First-principles data

According to DFT (PBE), rock-salt indium(III) arsenide (space group Fm-3m, cubic) has an average DOS within approximately ±0.2 eV of the Fermi level of 0.564 states/eV per atom and an average v_F of 8.305 10⁵ m/s.

According to DFT (PBEsol), YScInN3 (space group P3m1, trigonal) has an a of 3.322 Å, a lattice constant c of 15.87 Å, a density of 6.364 g/cm3 and a ⟨d_NN⟩ of 2.314 Å.

At the DFT (PBEsol) level, AlW7 (space group Cmmm, orthorhombic) shows a bulk modulus of 287 GPa.

According to GLLB-SC, tetragonal BaO2 (space group I4/mmm) (+2% uniaxial strain along [100]) has an electron band mass of 0.56 m_e.

According to DFT (PBEsol), HfZrN2 (space group P-6m2, hexagonal) has an average DOS within approximately ±0.4 eV of the Fermi level of 0.256 states/eV per atom.

At the DFT-LDA level, GeSi2N4 (space group Pm) (+2.4% biaxial strain in the (001) plane) shows an electron band mass of 0.54 m_e.

At the PBE+D3(BJ) level, LiAlI4 (lithium aluminum iodide) (space group P-4m2, tetragonal) shows a computed band-gap energy of 0.2 eV.

Measurements on unstrained TiO2 (anatase, I41/amd) find a smallest direct gap of 3.5 eV. According to PBE+U, TiO2 (titania) (space group Fd-3m, cubic) (+3% biaxial strain in the (001) plane, other dimensions held) has a computed min. direct gap of 3.171 eV.

According to DFT (PBEsol), GaBO3 (space group R-3c) (on the lattice of AlBO3) has an electron band mass of 0.60 m_e.

According to LAK, Fe2Co3Pd3 (space group P4mm, tetragonal) has a magnetic moment of 1.6 μ_B/atom.

According to DFT-LDA, IrCu2Al (space group Cmmm, orthorhombic) has an average DOS within approximately ±0.2 eV of the Fermi level of 0.569 states/eV per atom and an average v_F of 4.125 10⁵ m/s.

At the DFT (PBEsol) level, rhombohedral sodium niobium oxide (space group R3c, rhombohedral) (remark: without LO-TO splitting) shows a maximum zone-center phonon frequency (no LO-TO splitting) of 905 cm^-1.